DFT results

Compound, Symmetry, System, Theory, Remark, Result
WRu3, "I4/mmm, tetragonal", -, r2SCAN meta-GGA, -, electronic density of states near the Fermi level (within about 0.2 eV) 0.801 states/eV per atom
Y3Co, Pnma, "(001) surface, 12.3 Å film", HSE06 hybrid DFT, -, electronic density of states near the Fermi level (within about 0.2 eV) 0.911 states/eV per atom
(001) V3CrMn surface, "Cmcm, orthorhombic", 4.0 Å film, HSE06 hybrid DFT, -, electronic density of states near the Fermi level (within about 0.2 eV) 0.778 states/eV per atom
(100) 3C-SrIrO3 surface, -, 8.4 Å film, r2SCAN meta-GGA, "doubtful: the cells may differ in a second way, such as a distortion that only some of them made, so their differences needn't come from the stated change", electronic density of states near the Fermi level (within about 0.2 eV) 0.598 states/eV per atom
(11-20) HfTiN surface, "P3m1, trigonal", 12.4 Å film, SOGGA, -, electronic density of states near the Fermi level (within about 0.2 eV) 0.796 states/eV per atom
(11-20) SrAu3 surface, "R-3m, rhombohedral", 4.7 Å film, r2SCAN+SOC, -, electronic density of states near the Fermi level (within about 0.2 eV) 0.268 states/eV per atom
(100) Sc2Te surface, "C2/m, monoclinic", 15.0 Å film, HSE06 hybrid DFT, -, electronic density of states near the Fermi level (within about 0.2 eV) 0.510 states/eV per atom
Pt4NiAg, P4/mmm, "(110) surface, 5.8 Å film", HSE06 hybrid DFT, -, electronic density of states near the Fermi level (within about 0.2 eV) 0.520 states/eV per atom; DOS spin polarization near E_F -13.31 %; maximum local spin moment 1.441 Bohr magnetons